{"formula": "SrZn2", "sg": "Fd-3m", "xc": "revPBE", "density of states within about 0.2 eV of the Fermi level [states/eV per atom]": 0.726}